DFT results

CdAlSbSe (R3m) / vdW-DF-cx / calculated smallest direct gap 0.530 eV
monoclinic BaSrLaTaO₆ (Cm, monoclinic), +3% [001] uniaxial strain / r²SCAN / calculated band gap 4.1 eV
tetragonal Ca₂TaCo₄Si₃ (P-4m2, tetragonal) / HSE06 / density of states within about 0.2 eV of the Fermi level 0.464 states/eV per atom
RhCo5Ni4 (P3m1) / SevenNet-0 (machine-learned potential) / elastic constant C44 57.83 GPa / Poisson's ratio (Hill average) 0.356 / longitudinal speed of sound in a polycrystal 5.743 km/s / transverse speed of sound in a polycrystal 2.716 km/s / elastic Debye temperature 403.6 K